HSE predicts that cubic CaPdAg₄ (#216) ((111) plane strained biaxially by +0.5%) has a D(E) averaged from about 0.2 eV below to about 0.2 eV above E_F of 0.250 states/eV per atom, an E(ε) − E(0) of 0.366 meV atom⁻¹ and a mean in-plane stress (negative in compression) of 0.609 GPa.